non-crystalline Ga-Zn oxide of metal composition Ga:Zn = 5:1, O atom (bonded to 1 Ga and 2 Zn; 2.47 Å from the defect) at interstitial H (charge -1; as H on metal; nearest metals Ga at 1.6 Å, Zn at 2.0 Å, Ga at 3.1 Å, Zn at 3.1 Å and Zn at 3.2 Å); LAK on r2SCAN geometries (remark: such values missed their lab check; a learned potential made the glass; usually not the lowest form at this charge; includes a lasting rearrangement of the glass); ¹⁷O NMR quadrupolar coupling parameter C_Q 5.02 MHz
amorphous 2:1:1 indium-gallium-zinc oxide, O atom (bonded to 4 In; 2.78 Å from the defect) at an O vacancy (charge +2; the missing O was bonded to 3 In and 1 Zn; nearest metals In at 2.2 Å, In at 2.4 Å, In at 2.4 Å, Zn at 2.9 Å and Ga at 3.5 Å); LAK on r2SCAN geometries (remark: such values missed their lab check; a learned potential made the glass; includes a lasting rearrangement of the glass); ¹⁷O NMR quadrupolar coupling parameter C_Q -2.86 MHz
a-In2O3, O atom (bonded to 3 In; 3.67 Å from the defect) at an O vacancy with one H 2.5 Å away (charge -1; as H on metal; the missing O was bonded to 3 In; the metals nearest to the vacant site are In at 1.7 Å, In at 2.0 Å, In at 2.5 Å, In at 3.3 Å and In at 4.0 Å); LAK on r2SCAN geometries (remark: such values missed their lab check; a learned potential made the glass; it may ionize in a larger cell; metals trap two of the electrons, and in HSE06 such forms are almost never as stable as charge +1); ¹⁷O NMR quadrupolar coupling parameter C_Q 3.31 MHz
amorphous In-Ga-Zn oxide (In:Ga:Zn = 3:2:1), O atom (bonded to 1 In and 2 Ga; 2.43 Å from the defect) at an O vacancy with one H 2.3 Å away (charge -1; as H on metal; the missing O was bonded to 2 In and 2 Ga; the metals nearest to the vacant site are In at 1.8 Å, Ga at 2.2 Å, In at 2.4 Å, Ga at 2.4 Å and In at 2.8 Å); r2SCAN (remark: such values missed their lab check; a learned potential made the glass; metals trap two of the electrons, and in HSE06 such forms are almost never as stable as charge +1); ¹⁷O NMR quadrupolar coupling parameter C_Q 4.44 MHz; η (EFG) 0.32
non-crystalline Ga-Zn oxide of metal composition Ga:Zn = 2:1, O atom (bonded to 2 Ga and 1 Zn; 3.87 Å from the defect) at an O vacancy with one H 2.6 Å away (charge -1; as H on metal; the missing O was bonded to 3 Ga; the metals nearest to the vacant site are Ga at 1.4 Å, Ga at 1.6 Å, Ga at 2.2 Å, Ga at 3.4 Å and Zn at 3.4 Å); HSE06 on r2SCAN geometries (remark: such values missed their lab check; a learned potential made the glass; metals trap two of the electrons); ¹⁷O NMR quadrupolar coupling parameter C_Q 5.28 MHz
non-crystalline Ga-Zn oxide of metal composition Ga:Zn = 1:1, O atom (bonded to 4 Zn at 1.91 to 2.03 Å), quenched sample no. 4, free of defects; HSE06 on r2SCAN geometries (remark: such values missed their lab check; a learned potential made the glass; the sign means little, as η is near 1); ¹⁷O NMR quadrupolar coupling parameter C_Q -2.52 MHz
non-crystalline Ga-Zn oxide of metal composition Ga:Zn = 1:2, O atom (bonded to 2 Ga and 1 Zn; 3.05 Å from the defect) at interstitial H (charge +1; as a hydroxyl; nearest metals Ga at 2.3 Å, Zn at 2.4 Å, Ga at 2.4 Å, Ga at 2.6 Å and Zn at 2.7 Å); r2SCAN (remark: such values missed their lab check; a learned potential made the glass; the sign means little, as η is near 1); ¹⁷O NMR quadrupolar coupling parameter C_Q 5.07 MHz; η (EFG) 0.99
amorphous InGaZnO4 of low density (5.24 g/cm³), O atom (bonded to 2 In and 1 Zn; 3.98 Å from the defect) at interstitial H (charge +1; as a hydroxyl; nearest metals Zn at 2.4 Å, Zn at 2.4 Å, Zn at 2.7 Å, In at 2.8 Å and Ga at 2.9 Å); HSE06 on r2SCAN geometries (remark: such values missed their lab check; a learned potential made the glass; includes a lasting rearrangement of the glass); ¹⁷O NMR quadrupolar coupling parameter C_Q 5.41 MHz
amorphous In-Ga-Zn oxide (In:Ga:Zn = 1:3:6), O atom (bonded to 1 In, 1 Ga and 2 Zn; 3.78 Å from the defect) at an O vacancy (charge +2; the missing O was bonded to 4 Zn; nearest metals Zn at 2.1 Å, Zn at 2.6 Å, Zn at 2.8 Å, Zn at 2.9 Å and Ga at 3.5 Å); r2SCAN (remark: such values missed their lab check; a learned potential made the glass); ¹⁷O NMR quadrupolar coupling parameter C_Q -2.86 MHz; η (EFG) 0.68
amorphous 2:1:3 indium-gallium-zinc oxide, O atom (bonded to 2 In and 2 Zn; 3.94 Å from the defect) at an O vacancy holding two H (charge +2; as one H on metal and a hydroxyl; the missing O was bonded to 4 In; nearest metals In at 2.2 Å, In at 2.2 Å, In at 2.5 Å, Zn at 3.0 Å and In at 3.1 Å); LAK on r2SCAN geometries (remark: such values missed their lab check; a learned potential made the glass; includes a lasting rearrangement of the glass); ¹⁷O NMR quadrupolar coupling parameter C_Q 1.82 MHz
amorphous Ga2O3, O atom (bonded to 3 Ga; 3.62 Å from the defect) at an O vacancy (charge +2; the missing O was bonded to 3 Ga; nearest metals Ga at 2.3 Å, Ga at 2.3 Å, Ga at 2.5 Å, Ga at 3.1 Å and Ga at 3.1 Å); LAK on r2SCAN geometries (remark: such values missed their lab check; a learned potential made the glass); ¹⁷O NMR quadrupolar coupling parameter C_Q 3.25 MHz
amorphous In-Ga-Zn oxide (In:Ga:Zn = 1:4:1), O atom (bonded to 2 Ga and 1 Zn; 3.53 Å from the defect) at an O vacancy holding two H (charge +2; as one H on metal and a hydroxyl; the missing O was bonded to 3 Ga and 1 Zn; nearest metals Ga at 1.8 Å, Ga at 2.0 Å, Ga at 2.4 Å, Zn at 2.7 Å and Ga at 3.5 Å); HSE06 on r2SCAN geometries (remark: such values missed their lab check; a learned potential made the glass); ¹⁷O NMR quadrupolar coupling parameter C_Q 6.42 MHz
non-crystalline In-Zn oxide of metal composition In:Zn = 2:1, O atom (bonded to 4 In; 3.57 Å from the defect) at an O vacancy holding one H (charge +1; as H on metal; the missing O was bonded to 4 In; nearest metals In at 1.9 Å, In at 2.4 Å, In at 2.4 Å, In at 2.8 Å and Zn at 3.5 Å); r2SCAN (remark: such values missed their lab check; a learned potential made the glass); ¹⁷O NMR quadrupolar coupling parameter C_Q -1.68 MHz; η (EFG) 0.49
non-crystalline In-Zn oxide of metal composition In:Zn = 1:3, O atom (bonded to 4 Zn; 3.22 Å from the defect) at an O vacancy holding one H (charge -1; as H on metal; the missing O was bonded to 2 In and 2 Zn; nearest metals Zn at 2.1 Å, In at 2.2 Å, In at 2.3 Å, Zn at 2.8 Å and Zn at 3.0 Å); LAK on r2SCAN geometries (remark: such values missed their lab check; a learned potential made the glass; it may ionize in a larger cell; metals trap two of the electrons, and in HSE06 such forms are almost never as stable as charge +1); ¹⁷O NMR quadrupolar coupling parameter C_Q -1.36 MHz
non-crystalline In-Ga oxide of metal composition In:Ga = 1:1, O atom (bonded to 3 In and 1 Ga; to 1 In and 2 Ga without the defect; 2.32 Å from the defect) at an O vacancy (charge +2; the missing O was bonded to 1 In and 2 Ga; nearest metals Ga at 2.1 Å, In at 2.3 Å, Ga at 2.4 Å, Ga at 3.0 Å and In at 3.5 Å); LAK on r2SCAN geometries (remark: such values missed their lab check; a learned potential made the glass); ¹⁷O NMR quadrupolar coupling parameter C_Q 3.57 MHz
amorphous In-Ga-Zn oxide (In:Ga:Zn = 1:2:1), O atom (neighbours Ga at 1.86 Å (which has 4 O), Zn at 1.96 Å (4 O), Ga at 2.02 Å (5 O), In at 2.46 Å (5 O); 2.75 Å from the defect) at an O vacancy holding one H (charge -1; as H on metal; the missing O was bonded to 1 In and 2 Ga; nearest metals Ga at 1.9 Å, In at 2.0 Å, Ga at 2.5 Å, Zn at 2.7 Å and In at 3.1 Å); r2SCAN (remark: such values missed their lab check; a learned potential made the glass; metals trap two of the electrons, and in HSE06 such forms are almost never as stable as charge +1; includes a lasting rearrangement of the glass); ¹⁷O NMR quadrupolar coupling parameter C_Q 2.51 MHz; η (EFG) 0.64
non-crystalline Ga-Zn oxide of metal composition Ga:Zn = 1:5, O atom (bonded to 4 Zn at 1.98 to 2.05 Å), quenched sample no. 6, free of defects; r2SCAN (remark: such values missed their lab check; a learned potential made the glass); ¹⁷O NMR quadrupolar coupling parameter C_Q 1.81 MHz; η (EFG) 0.89
amorphous In-Zn oxide (In:Zn = 1:1), O atom (bonded to 2 In and 2 Zn at 1.95 to 2.14 Å), defect-free, quenched sample 6; r2SCAN (remark: such values missed their lab check; a learned potential made the glass); ¹⁷O NMR quadrupolar coupling parameter C_Q 1.64 MHz; η (EFG) 0.75
amorphous In-Ga-Zn oxide (In:Ga:Zn = 5:1:6), O atom (bonded to 1 In, 1 Ga and 1 Zn; to 2 In, 1 Ga and 1 Zn without the defect; 2.87 Å from the defect) at an O vacancy holding one H (charge +1; as H on metal; the missing O was bonded to 2 In and 2 Zn; nearest metals In at 1.8 Å, In at 2.1 Å, Zn at 2.4 Å, Zn at 2.7 Å and Zn at 2.9 Å); LAK on r2SCAN geometries (remark: such values missed their lab check; a learned potential made the glass; includes a lasting rearrangement of the glass); ¹⁷O NMR quadrupolar coupling parameter C_Q 4.41 MHz
amorphous In-Ga oxide (In:Ga = 1:2), O atom (bonded to 2 In and 1 Ga; 2.69 Å from the defect) at interstitial H (charge -1; as a hydroxyl; nearest metals Ga at 2.5 Å, In at 2.7 Å, Ga at 3.1 Å, In at 3.2 Å and Ga at 3.2 Å); HSE06 on r2SCAN geometries (remark: such values missed their lab check; a learned potential made the glass; the structure isn't a minimum in HSE06; metals trap two of the electrons, and in HSE06 such forms are almost never as stable as charge +1; includes a lasting rearrangement of the glass); ¹⁷O NMR quadrupolar coupling parameter C_Q 6.13 MHz
amorphous 3:1:1 indium-gallium-zinc oxide, O atom (bonded to 1 In and 2 Ga; 2.86 Å from the defect) at an O vacancy (charge +2; the missing O was bonded to 2 In, 1 Ga and 1 Zn; nearest metals Zn at 2.3 Å, In at 2.5 Å, In at 2.7 Å, Ga at 2.9 Å and In at 3.1 Å); r2SCAN (remark: such values missed their lab check; a learned potential made the glass); ¹⁷O NMR quadrupolar coupling parameter C_Q 5.24 MHz; η (EFG) 0.27
amorphous In-Zn oxide (In:Zn = 1:2), O atom (bonded to 2 In and 2 Zn; 3.60 Å from the defect) at interstitial H (charge +1; as a hydroxyl; nearest metals Zn at 2.5 Å, Zn at 2.6 Å, Zn at 2.6 Å, Zn at 2.7 Å and Zn at 2.9 Å); HSE06 on r2SCAN geometries (remark: such values missed their lab check; a learned potential made the glass); ¹⁷O NMR quadrupolar coupling parameter C_Q 2.42 MHz
amorphous In-Ga oxide (In:Ga = 2:1), O atom (bonded to 3 In and 1 Ga; 3.49 Å from the defect) at an O vacancy holding one H (charge -1; as H on metal; the missing O was bonded to 2 In and 2 Ga; nearest metals In at 1.6 Å, In at 2.0 Å, Ga at 2.2 Å, Ga at 3.0 Å and Ga at 3.3 Å); LAK on r2SCAN geometries (remark: such values missed their lab check; a learned potential made the glass; it may ionize in a larger cell; metals trap two of the electrons, and in HSE06 such forms are almost never as stable as charge +1; includes a lasting rearrangement of the glass); ¹⁷O NMR quadrupolar coupling parameter C_Q -2.44 MHz
amorphous In-Ga-Zn oxide (In:Ga:Zn = 4:1:1), O atom (bonded to 2 In and 1 Ga at 1.86 to 2.08 Å), defect-free, quenched sample 6; r2SCAN (remark: such values missed their lab check; a learned potential made the glass); ¹⁷O NMR quadrupolar coupling parameter C_Q 5.56 MHz; η (EFG) 0.44
amorphous In-Ga-Zn oxide (In:Ga:Zn = 2:1:2), O atom (bonded to 2 In, 1 Ga and 1 Zn at 1.98 to 2.27 Å), defect-free, quenched sample 7; r2SCAN (remark: such values missed their lab check; a learned potential made the glass); ¹⁷O NMR quadrupolar coupling parameter C_Q -2.19 MHz; η (EFG) 0.31
non-crystalline In-Ga oxide of metal composition In:Ga = 1:5, O atom (bonded to 3 Ga; 3.66 Å from the defect) at interstitial H (charge -1; as a hydroxyl; nearest metals Ga at 2.3 Å, Ga at 2.5 Å, Ga at 2.6 Å, Ga at 2.7 Å and Ga at 2.9 Å); HSE06 on r2SCAN geometries (remark: such values missed their lab check; a learned potential made the glass; metals trap two of the electrons, and in HSE06 such forms are almost never as stable as charge +1; includes a lasting rearrangement of the glass); ¹⁷O NMR quadrupolar coupling parameter C_Q 5.44 MHz
amorphous 2:3:1 indium-gallium-zinc oxide, O atom (bonded to 2 In, 1 Ga and 1 Zn; to 1 In, 1 Ga and 1 Zn without the defect; 3.53 Å from the defect) at interstitial H (charge -1; as a hydroxyl; nearest metals Zn at 2.4 Å, Ga at 2.6 Å, In at 2.7 Å, In at 2.8 Å and Ga at 3.0 Å); LAK on r2SCAN geometries (remark: such values missed their lab check; a learned potential made the glass; it may ionize in a larger cell; metals trap two of the electrons, and in HSE06 such forms are almost never as stable as charge +1; the sign means little, as η is near 1); ¹⁷O NMR quadrupolar coupling parameter C_Q 1.81 MHz
non-crystalline In-Ga oxide of metal composition In:Ga = 3:1, O atom (bonded to 4 In; 2.93 Å from the defect) at an O vacancy holding one H (charge +1; as H on metal; the missing O was bonded to 4 In; nearest metals In at 2.2 Å, In at 2.3 Å, In at 2.3 Å, In at 2.4 Å and In at 3.6 Å); LAK on r2SCAN geometries (remark: such values missed their lab check; a learned potential made the glass); ¹⁷O NMR quadrupolar coupling parameter C_Q -3.05 MHz
non-crystalline In-Zn oxide of metal composition In:Zn = 5:1, O atom (bonded to 4 In at 2.10 to 2.27 Å), quenched sample no. 4, free of defects; r2SCAN (remark: such values missed their lab check; a learned potential made the glass); ¹⁷O NMR quadrupolar coupling parameter C_Q 2.50 MHz; η (EFG) 0.45
amorphous 10:1:1 indium-gallium-zinc oxide, O atom (bonded to 3 In; to 4 In without the defect; 3.25 Å from the defect) at an O vacancy holding one H (charge -1; as H on metal; the missing O was bonded to 3 In; nearest metals In at 1.8 Å, In at 2.2 Å, In at 2.2 Å, In at 2.9 Å and In at 3.6 Å); HSE06 on r2SCAN geometries (remark: such values missed their lab check; a learned potential made the glass; it may ionize in a larger cell; metals trap two of the electrons, and in HSE06 such forms are almost never as stable as charge +1; the sign means little, as η is near 1); ¹⁷O NMR quadrupolar coupling parameter C_Q -2.95 MHz
amorphous 5:1:3 indium-gallium-zinc oxide, O atom (bonded to 2 In, 1 Ga and 1 Zn; 3.11 Å from the defect) at an O vacancy with one H 3.0 Å away (charge -1; as H on metal; the missing O was bonded to 1 Ga and 2 Zn; the metals nearest to the vacant site are Ga at 1.6 Å, Zn at 1.7 Å, Zn at 2.0 Å, Zn at 3.0 Å and Zn at 3.2 Å); r2SCAN (remark: such values missed their lab check; a learned potential made the glass; it may ionize in a larger cell; metals trap two of the electrons, and in HSE06 such forms are almost never as stable as charge +1); ¹⁷O NMR quadrupolar coupling parameter C_Q -1.64 MHz; η (EFG) 0.88